DFT results

At the HSE level, AgCuMgSe<sub>4</sub>Si (space group I-4, No. 82) shows a volume of 23.7 Å³ per atom. At the MS2 level, CuGeZr (space group P4/nmm, No. 129) shows a volume of 16.0 Å³ per atom. According to GGA-PBEsol, FeCo8 (space group I4/mmm) (-2% uniaxial strain along [100]) has a volume of 10.4 Å³ per atom. According to HSE12+SOC, NiSi<sub>2</sub>Ti<sub>2</sub> (space group P4/mbm, No. 127) has a volume of 13.5 Å³ per atom. According to GGA-PBEsol, Co<sub>7</sub>Fe<sub>2</sub>Pt<sub>3</sub> (space group Cm, No. 8) has a volume of 11.9 Å³ per atom. At the PET-OMat-S (machine-learned potential) level, Ta2MnCuPt12 (space group I4/mmm) (+1% biaxial strain in the (001) plane) shows a volume of 15.6 Å³ per atom. According to r²SCAN, CrIr<sub>6</sub>Sc (space group P4/mmm, No. 123) has a volume of 14.3 Å³ per atom. According to rev-vdW-DF2, Nb<sub>2</sub>PtS<sub>10</sub>Sn<sub>2</sub> (space group P-3m1, No. 164) has a volume of 20.6 Å³ per atom.